{"compound": "VCr2B4", "space_group": "Immm", "method": "PBEsol", "E_form [eV per atom]": -0.67}
{"compound": "Y2GeC", "space_group": "P6_3/mmc", "method": "PBEsol", "E_form [eV per atom]": -0.52}
{"compound": "2H-VTe2", "method": "LDA", "E_form [eV per atom]": -0.30}
{"compound": "UPd2Ga2", "space_group": "I4/mmm", "method": "HSE06", "E_form [eV per atom]": -0.79}
{"compound": "AsS2", "space_group": "P6_3/mmc", "method": "LDA", "E_form [eV per atom]": 0.12}
{"compound": "PtAgF6", "space_group": "R-3", "method": "PET-MAD-S 1.6 (machine-learned potential)", "E_form [eV per atom]": -1.47}
{"compound": "BiInSe2", "space_group": "R-3m", "method": "HSE06", "E_form [eV per atom]": -0.39}
{"compound": "TaIr5", "space_group": "C2/m", "method": "HSE06", "E_form [eV per atom]": -0.45}
{"compound": "KB2AsO6", "space_group": "R-3", "method": "PBEsol", "E_form [eV per atom]": -2.02}
{"compound": "Cd2SbPO6", "space_group": "Cmcm", "method": "r2SCAN", "E_form [eV per atom]": -1.84}
{"compound": "TaNbS", "space_group": "P4mm", "method": "MS2", "remark": "doubtful: it includes the strain energy of another functional's geometry", "E_form [eV per atom]": -0.65}
{"compound": "KRuO3", "space_group": "Pm-3m", "method": "WC", "remark": "doubtful: it includes the strain energy of another functional's geometry", "E_form [eV per atom]": -1.42}